At the PET-OMAD-S+D3(BJ) (machine-learned potential) level, In at the Zn position in CaZnHf2N4 in Cmcm (1 of 4 replaced) shows a ΔE_sub of 2.45 eV. According to HISS, the Y2Cu2O5 (010) surface in C2/m (3.9 Å thin film) (remark: doubtful: this k-mesh is coarse for a metal) has an ionization potential of 5.21 eV. According to HSEsol+SOC, a 2D slab of TiGeTe6 in C2/m (1-layer slab) has a calculated smallest valence-to-conduction band gap at the same k-point of 0.684 eV. According to DFT (r2SCAN), Pb substituting for P (site 1 of 5) in BeP2 in C2/c (1 in 16) (remark: doubtful) has a total magnetization of the cell of 0.111 μ_B and a maximum atom-resolved spin moment of 0.014 μ_B.